Simulation summary

- Cu2HgSnSeSTe2 (space group P1): PBEsol longitudinal sound speed in the polycrystalline material 3.628 km/s, polycrystalline transverse sound velocity 1.779 km/s, Θ_D (elastic) 201.5 K
- Si3GeN4 (space group Pm): PBEsol longitudinal sound speed in the polycrystalline material 8.183 km/s, polycrystalline transverse sound velocity 4.767 km/s, Θ_D (elastic) 669.1 K
- TiMoN (space group #74): PBEsol longitudinal sound speed in the polycrystalline material 7.182 km/s, polycrystalline transverse sound velocity 3.896 km/s, Θ_D (elastic) 568.8 K
- ordered In0.6Ga0.4P (space group #44): PBEsol longitudinal sound speed in the polycrystalline material 5.216 km/s, polycrystalline transverse sound velocity 2.909 km/s, Θ_D (elastic) 338.4 K
- Cd3Te2Cl2 (space group #199): PET-MAD-S 1.6 (machine-learned potential) longitudinal sound speed in the polycrystalline material 2.101 km/s, polycrystalline transverse sound velocity 1.149 km/s, Θ_D (elastic) 123.1 K
- Ga2Al4P3As3 (space group #25): PBEsol longitudinal sound speed in the polycrystalline material 6.150 km/s, polycrystalline transverse sound velocity 3.482 km/s, Θ_D (elastic) 414.4 K
- ordered SrZn2Al0.5In0.5Si (space group #5): PBEsol longitudinal sound speed in the polycrystalline material 4.935 km/s, polycrystalline transverse sound velocity 3.020 km/s, Θ_D (elastic) 366.7 K
- ordered Ga0.4Al0.6P0.6As0.4 (space group #44): PBEsol longitudinal sound speed in the polycrystalline material 6.223 km/s, polycrystalline transverse sound velocity 3.538 km/s, Θ_D (elastic) 422.8 K
- ScNb5 (space group #65): PBEsol longitudinal sound speed in the polycrystalline material 4.803 km/s, polycrystalline transverse sound velocity 1.806 km/s, Θ_D (elastic) 232.4 K
- V6GeAs (space group Pm-3): PET-OMat-S (machine-learned potential) longitudinal sound speed in the polycrystalline material 6.061 km/s, polycrystalline transverse sound velocity 3.183 km/s, Θ_D (elastic) 446.3 K
- TaMo2N3 (space group #155): PBEsol longitudinal sound speed in the polycrystalline material 7.515 km/s, polycrystalline transverse sound velocity 4.218 km/s, Θ_D (elastic) 645.4 K
- SnSi5C6 (space group #25): GFN1-xTB (tight binding) longitudinal sound speed in the polycrystalline material 9.542 km/s, polycrystalline transverse sound velocity 5.581 km/s, Θ_D (elastic) 815.1 K
- CaMgAgGa (space group F-43m): PET-OMAD-S (machine-learned potential) longitudinal sound speed in the polycrystalline material 3.864 km/s, polycrystalline transverse sound velocity 1.958 km/s, Θ_D (elastic) 238.1 K
- LiHfIrSi (space group F-43m): PET-OMat-S (machine-learned potential) longitudinal sound speed in the polycrystalline material 4.810 km/s, polycrystalline transverse sound velocity 2.584 km/s, Θ_D (elastic) 350.5 K
- ZrVC (space group #12): PBEsol longitudinal sound speed in the polycrystalline material 6.366 km/s, polycrystalline transverse sound velocity 3.276 km/s, Θ_D (elastic) 457.5 K
- Sr4AgAu3P2Sb2 (space group Imm2): PBEsol longitudinal sound speed in the polycrystalline material 3.719 km/s, polycrystalline transverse sound velocity 2.093 km/s, Θ_D (elastic) 237.1 K
- Hf4PbGeAs6 (space group #121): PBEsol longitudinal sound speed in the polycrystalline material 4.152 km/s, polycrystalline transverse sound velocity 2.150 km/s, Θ_D (elastic) 267.3 K
- HfNb4Mo (space group Amm2): PBEsol longitudinal sound speed in the polycrystalline material 4.757 km/s, polycrystalline transverse sound velocity 2.012 km/s, Θ_D (elastic) 260.0 K
- CuGeSb (space group #198): PET-OMAD-S (machine-learned potential) longitudinal sound speed in the polycrystalline material 3.675 km/s, polycrystalline transverse sound velocity 1.308 km/s, Θ_D (elastic) 165.7 K
- Cr8MgGa (space group #2): PBEsol longitudinal sound speed in the polycrystalline material 6.938 km/s, polycrystalline transverse sound velocity 3.649 km/s, Θ_D (elastic) 532.0 K
- ordered LiZn0.5Cd0.5InSe3 (space group #1): PBEsol longitudinal sound speed in the polycrystalline material 3.491 km/s, polycrystalline transverse sound velocity 1.773 km/s, Θ_D (elastic) 201.0 K
- Y4Cu2LiAgC2 (space group #139): PBEsol longitudinal sound speed in the polycrystalline material 5.149 km/s, polycrystalline transverse sound velocity 2.759 km/s, Θ_D (elastic) 347.5 K
- Cs2KAlH6 (space group #225): PET-OMAD-S (machine-learned potential) longitudinal sound speed in the polycrystalline material 3.641 km/s, polycrystalline transverse sound velocity 2.270 km/s, Θ_D (elastic) 292.0 K
- ordered Al0.5Ga0.5SiO3 (space group #157): PBEsol longitudinal sound speed in the polycrystalline material 8.177 km/s, polycrystalline transverse sound velocity 4.501 km/s, Θ_D (elastic) 662.9 K